When BaPt2Ge (space group Pnma) is calculated with r²SCAN, the atomic volume is 22.9 A^3/atom.

When CaPtTeO6 (space group P312) is calculated with r²SCAN, the atomic volume is 13.1 A^3/atom.

We ran r²SCAN on Ba2InSn3 (space group Cm) and found that its atomic volume is 35.8 A^3/atom.

When La4Ni3Sb8 (space group P-4m2) is calculated with r²SCAN+rVV10, the atomic volume is 25.7 A^3/atom.